First-principles data

beta-gallium oxide, W-on-Ga substitution, charge +1, spin 1, on the Ga site with 6 O at a mean 2.00 Å, about C1 symmetry, nucleus: Ga with 4 O at 1.82 to 1.87 Å, 3.36 Å from the atom with the most spin by DFT-HSE06 (remark: the isotropic part lacks core polarization) -> principal ⁶⁹Ga hyperfine value (smallest in size) 37.6 MHz, principal ⁶⁹Ga hyperfine value (middle in size) 38.0 MHz, principal ⁶⁹Ga hyperfine value (largest in size) 42.7 MHz
GaN (gallium nitride), B-on-Ga substitution neighboring a Fe-on-Ga substitution, charge +1, spin 3, about C1 symmetry, nucleus: Ga with 4 N at 1.94 to 1.96 Å, 3.18 Å from the atom with the most spin by DFT-HSE06 (remark: a state with opposed spins is lower; not HSE06's ground state; the isotropic part lacks core polarization) -> principal ⁶⁹Ga hyperfine value (smallest in size) 3.94 MHz, principal ⁶⁹Ga hyperfine value (middle in size) 4.53 MHz, principal ⁶⁹Ga hyperfine value (largest in size) 7.02 MHz
sapphire (alumina), C-on-Al substitution neighboring a Ga-on-Al substitution, charge +3, spin 1, about C1 symmetry, nucleus: Ga with 5 O at 1.84 to 2.11 Å, part of the defect, 3.36 Å from the atom with the most spin by DFT-HSE06 (remark: the isotropic part lacks core polarization) -> principal ⁶⁹Ga hyperfine value (smallest in size) -2.15 MHz, principal ⁶⁹Ga hyperfine value (middle in size) -2.84 MHz, principal ⁶⁹Ga hyperfine value (largest in size) -3.16 MHz
GaAs (gallium arsenide), Ir-on-Ga substitution, charge +1, spin 1/2, about C3v symmetry, nucleus: Ga with 4 As at 2.45 to 2.46 Å, 8.07 Å from the atom with the most spin, mean of 3 alike by DFT-HSE06 (remark: sensitive to the k-mesh; rough, as it's sensitive to the k-mesh; the isotropic part lacks core polarization) -> principal ⁶⁹Ga hyperfine value (smallest in size) 22.6 MHz, principal ⁶⁹Ga hyperfine value (middle in size) 22.9 MHz, principal ⁶⁹Ga hyperfine value (largest in size) 25.8 MHz
zinc-blende GaP (F-43m), Cd on Ga's site next to Cd on Ga's site, charge -1, spin 1/2, about C2v symmetry, nucleus: Ga with 4 P at 2.33 to 2.37 Å, 4.48 Å from the atom with the most spin, mean of 4 alike by DFT-HSE06 (remark: the isotropic part lacks core polarization) -> principal ⁶⁹Ga hyperfine value (smallest in size) -19.9 MHz, principal ⁶⁹Ga hyperfine value (middle in size) -20.4 MHz, principal ⁶⁹Ga hyperfine value (largest in size) -21.7 MHz
zinc-blende Si0.5Ge0.5, Ga-on-Si substitution neighboring a Si-site vacancy, an ordered alloy, charge 0, spin 1/2, about C1 symmetry, nucleus: Ga with 4 Ge at 2.42 to 2.56 Å, part of the defect, 4.38 Å from the atom with the most spin by DFT-HSE06 (remark: rough, as it's sensitive to the k-mesh; the isotropic part lacks core polarization) -> principal ⁶⁹Ga hyperfine value (smallest in size) -5.24 MHz, principal ⁶⁹Ga hyperfine value (middle in size) -9.99 MHz, principal ⁶⁹Ga hyperfine value (largest in size) -12.4 MHz
4H-silicon carbide, Ga-on-Si substitution neighboring Si on the C site, 4H polytype, charge 0, spin 1/2, on the hexagonal site of Si and the quasi-cubic site of C, about Cs symmetry, nucleus: Ga with 3 C at 1.95 to 1.96 Å and 1 Si at 2.29 Å, part of the defect, 2.29 Å from the atom with the most spin by DFT-HSE06 (remark: the isotropic part lacks core polarization) -> principal ⁶⁹Ga hyperfine value (smallest in size) 90.1 MHz, principal ⁶⁹Ga hyperfine value (middle in size) -132 MHz, principal ⁶⁹Ga hyperfine value (largest in size) -134 MHz